First-principles data

With r2SCAN, we obtain for monoclinic InHf5S8 (space group C2/m) an absorption cross section per particle volume (C_abs/V) for a small sphere immersed in water, 400 to 700 nm of 15 μm²/μm³ and an absorption cross section per particle volume (C_abs/V) for a small sphere immersed in water, 700 to 1350 nm of 11 μm²/μm³.
With r2SCAN, we obtain for hexagonal DyHg3 (space group P63/mmc) an unscreened Drude plasma energy of 5.23 eV, a smallest principal value of unscreened ħω_p of 5.14 eV, a plasmonic quality factor −ε1/ε2 at 633 nm of 1.0, a solar energy absorption of an opaque layer of 29 %, a fraction of daylight transmitted by a 10-nm-thick film of 30 % and an avg. Im ε_inter for λ from 800 to 2500 nm of 50.
Calculations on tetragonal Sr2Rh3PdBi4 (space group P-4m2) with r2SCAN+rVV10 yield a mass density of 9.82 g/cc.
With r2SCAN, we obtain for tetragonal VFe6Al (space group P4/mmm) a V/N of 12.1 A^3/atom.
Calculations on monoclinic K2Cr2UTe6 (space group C2/m) with r2SCAN+rVV10 yield a spin splitting between the valence band edges of 0.09 eV and an E_CBM(opposite spin) − E_CBM of 1.19 eV.
Calculations on orthorhombic Y5PdIn2 (space group Pbam) with r2SCAN yield a Drude plasma frequency of 1.84 eV, a Fermi velocity vF (rms) of 2.26 ×10⁵ m/s, a ρ·λ of 35.1 ×10⁻¹⁶ Ω m², a plasma frequency along the direction where it is lowest of 1.48 eV, a largest intraband plasma frequency of 2.03 eV and a ρλ product along the best axis of 30.2 ×10⁻¹⁶ Ω m².
With r2SCAN, we obtain for rhombohedral ZnInP (space group R-3m) a N(EF) of 0.19 per eV per atom.
With r2SCAN, we obtain for tetragonal Ba2Ca4Rh (space group I4/mmm) a minimum Ca–Rh interatomic distance of 2.67 Å and a minimum Ba–Ca interatomic distance of 4.08 Å.
Calculations on monoclinic WO2IBr (space group Cc) with r2SCAN+rVV10 yield an EFG tensor eigenvalue Vzz for Br of 28.1 ×10²¹ V/m², a bromine electric field gradient (EFG) asymmetry parameter of 0.01, a magnitude of the Br quadrupole coupling constant of 210 MHz and a Br NQR frequency ν_NQR (highest line) of 105 MHz.
With r2SCAN, we obtain for Ti2Co2Ni (space group Cmcm) a V/N of 12.8 A^3/atom.
Calculations on orthorhombic La3InTe2 (space group Immm) with r2SCAN+rVV10 yield a CIELAB lightness of 65, a CIELAB a* of 0.00, a CIELAB yellow-blue coordinate b* of 15 and a chroma in the CIE L*a*b* colour space of 15.
With r2SCAN shifted to the HSE06 gap, we obtain for AgMnPuO6 (space group P-31c) an ordinary-ray index of refraction at a wavelength of 589 nm of 3.13 and a refractive index for 589 nm light polarised parallel to the c-axis of 2.53.
Calculations on cubic Rb4BiPa3O12 (space group Im-3m) with r2SCAN shifted to the HSE06 gap + spin-orbit coupling yield a linear absorption coefficient (direct transitions, 589 nm) of 0.00 per μm and an ideal solar cell efficiency for a 0.5 μm thick absorber with direct absorption only of 5.7 %.
Calculations on Hg2WO4 (space group C2/c) with r2SCAN yield a bulk modulus of 65 GPa.
With r2SCAN, we obtain for orthorhombic La6Ag5Ga (space group Immm) a La 5d PDOS at EF (states/eV/La atom) of 1.29, a La 4f PDOS at EF (states/eV/La atom) of 0.12, an Ag 4d PDOS at EF (states/eV/Ag atom) of 0.081, a Ga 4s PDOS at EF (states/eV/Ga atom) of 0.028 and a Ga 4p PDOS at EF (states/eV/Ga atom) of 0.49.
With r2SCAN, we obtain for hexagonal La3NiIr2Zn3 (space group P-62m) a minimum Ni–Zn interatomic distance of 2.56 Å, a minimum Ir–Zn interatomic distance of 2.94 Å and a minimum La–Ir interatomic distance of 2.96 Å.
With r2SCAN+U, we obtain for FeTi3V2(PO4)6 (space group R3) an electron band mass of 20.00 m_0.
Calculations on monoclinic Sc4Sb3 (space group C2/m) with r2SCAN yield a N(EF) of 0.60 per eV per atom.
With r2SCAN+rVV10 shifted to the HSE06 gap, we obtain for monoclinic Tl3UNp2Te6 (space group C2/m) a calculated optical absorption onset relative to Eg of 0.53 eV, a lowest photon energy with direct absorption coefficient α_dir ≥ 10 μm⁻¹ of 1.43 eV, a linear absorption coefficient (direct transitions, 589 nm) of 12 per μm and an ideal solar cell efficiency for a 0.5 μm thick absorber with direct absorption only of 17.2 %.
Calculations on orthorhombic Ti5Ir6Ga (space group Immm) with r2SCAN yield a net magnetic moment μ of 0.00 μB/atom.
With r2SCAN, we obtain for cubic V6RhSi (space group Pm-3) a V 3d PDOS at EF (states/eV/V atom) of 1.24, a Rh 4d PDOS at EF (states/eV/Rh atom) of 0.43 and a Si 3p PDOS at EF (states/eV/Si atom) of 0.20.
Calculations on Mg2IrGa (space group P63/mmc) with r2SCAN yield an interband imaginary permittivity ε″ at 3 eV of 7.7 and an interband imaginary permittivity ε″ at 5 eV of 7.6.
Calculations on trigonal Ba6AgP (space group P-31c) with r2SCAN yield a V/N of 54.5 A^3/atom.
With r2SCAN, we obtain for tetragonal BaRh2Sn2 (space group I4/mmm) a Ba 5p electron count per atom (filled states) of 6.0, a Ba 5p-band center vs. EF (occupied states) of -13.81 eV, a Rh 4d electron count per atom (filled states) of 8.5, a Rh 4d-band center vs. EF (occupied states) of -2.53 eV, a Sn 5s electron count per atom (filled states) of 1.5 and a Sn 5s-band center vs. EF (occupied states) of -7.75 eV.